Simulation summary

compound & symmetry & case & theory & result & experimental value \\
\hline
Ca4Al2Si2O11 & C2, no. 5 & - & r2SCAN & r2SCAN Boltzmann-transport lattice thermal conductivity κ_l along the best-conducting direction at 300 K 3.83 W/(m·K) & - \\
Sc3Se4 & Cmmm, no. 65 & - & PBEsol & square-wire resistivity ρ (w = 8 nm, T = 300 K) 42.6 μΩ cm & - \\
ScHfN & P3m1, no. 156 & - & r2SCAN & largest local moment 0.11 μ_B; spontaneous magnetization 0.08 T; magnitude of the spin polarisation P at the Fermi energy 55 %; energy change from FM to the most stable non-FM ordering 31 meV per magnetic atom & - \\
Ba2SrZn2P4 & C2/m, no. 12 & - & r2SCAN & theoretical density 4.59 g/cm^3; energy relative to competing phases 4 meV per atom; atomisation energy per atom 3.51 eV atom⁻¹ & - \\
Ca2ScNbO6 & P21/c & - & HSE06 & calculated energy gap 4.97 eV & - \\
InSb2Te4 & R-3m, no. 166 & - & r2SCAN & G 12 GPa; E 30 GPa & - \\
Sc3Pt2In3 & P-62m & - & phonons alone in PBEsol, at 300 K & 300 K mean free path of conduction electrons 5.7 nm & - \\
CaCu3O4 & Pm-3n, no. 223 & - & r2SCAN+U, at 300 K with vibrations & vibrationally corrected r²SCAN+U equilibrium volume at 300 K 10.85 A^3/atom & - \\
NaHoSe2 & R-3m, no. 166 & - & r2SCAN & heat of formation -2.00 eV atom⁻¹ & - \\
Al2SnO5 & P-1, no. 2 & - & DD-RSH-CAM with spin-orbit coupling & calculated lowest direct band-to-band transition energy minus band gap in DD-RSH-CAM 0.00 eV & - \\
LaCu3Si2 & C2/m, no. 12 & - & r2SCAN & V/N 16.4 A^3/atom & - \\
GdPd & Cmcm & (010) surface & r2SCAN & E_vac − E_F 2.97 eV & - \\
FeCo4 & I4/m, no. 87 & - & r2SCAN & V/N 11.0 A^3/atom & - \\
HgCdTeS & I212121 & - & r2SCAN+rVV10 & theoretical density 6.62 g/cm^3; energy relative to competing phases 78 meV per atom; atomisation energy per atom 2.31 eV atom⁻¹ & - \\
Ba2TeF2 & I4/mmm & (102) surface & r2SCAN+rVV10 & γ_surf 0.60 J m⁻² & - \\
strontium zinc oxide & Pnma, no. 62 & - & full matrix elements in PBEsol, on HSE06's bands & μ_n computed using full matrix elements 120 cm²/(V s) & - \\
corundum-type vanadium sesquioxide & - & - & r2SCAN+U, with HSE06's ε∞ & highest Γ-point phonon frequency including LO–TO splitting 718 cm^-1 & - \\
SrGa2Sb2O7 & R32, no. 155 & - & r2SCAN & heat of formation -2.01 eV atom⁻¹ & - \\
SnNbO4 & Cm & - & HSEsol & static k value 43.1 & - \\
Cu2InGaS4 & I-42m, no. 121 & - & r2SCAN & magnetic moment per atom 0.00 μ_B/atom & - \\
MgZn3O4 & Cm, no. 8 & - & HSE06 & maximum directional lattice thermal conductivity κ_lat at T = 300 K (BTE with HSE06 force constants) 36.54 W/(m·K) & - \\
diamond-cubic germanium & Fd-3m, no. 227 & - & HSE06 & minimum direct CB1–CB2 splitting near the CBM (HSE06, up to 5 eV) 2.21 eV & - \\
HfCuGa & P63/mmc & - & r2SCAN & bulk modulus B 141 GPa & - \\
Y2PtGe & Amm2 & - & r2SCAN & theoretical density 8.16 g/cm^3; energy relative to competing phases 15 meV per atom; atomisation energy per atom 5.63 eV atom⁻¹; N(E_F) 0.41 per eV per atom & - \\
Hf2CuSi4(061) surface & Cmcm, no. 63 & - & r2SCAN+rVV10 & E_vac − E_F 4.67 eV & - \\
Zn2TeS & I-42d, no. 122 & temperature: 600, bands: hse06, carriers: electrons, doping: 19 & perturbation theory (r2SCAN) & ε_∞ (AMSET input) 6.8 & - \\
barium indium niobate & Fm-3m, no. 225 & carriers: electrons & HSE06 & HSE06 conduction-band effective mass in the light-mass direction 2.39 m_e; largest principal electron effective mass (HSE06) 2.39 m_e; assured conduction-band density of states effective mass at the HSE06 level 5.46 m_e; HSE06 Fermi surface complexity factor for electrons 4.2; assured electron Fermi-surface complexity factor N_v*K* at the HSE06 level 4.2; min[E_CB2(k) − E_CB1(k)] for k near the CBM (HSE06) 0.00 eV & - \\
GeSi7 & P-43m & - & DD-RSH-CAM with spin-orbit coupling & calculated energy gap 0.91 eV & - \\
hexagonal WC & P-6m2 & - & r2SCAN & heat of formation -0.17 eV atom⁻¹ & formation enthalpy -41 kJ/mol (298 K) \\
ZnIn2SnP4 & I-4, no. 82 & - & r2SCANh & magnetic moment per atom 0.00 μ_B/atom & - \\
Ag7Sn & P-6m2, no. 187 & - & r2SCAN+rVV10 & spectral width of the hyperbolic region 0.00 eV; CIELAB chroma 2; lightness in CIE L*a*b* colour space 90; red–green coordinate a* 1; color coordinate b* 2; lowest principal plasma energy 5.57 eV & - \\
BiInS2 & R-3m, no. 166 & - & r2SCAN & G 22 GPa; E 55 GPa & - \\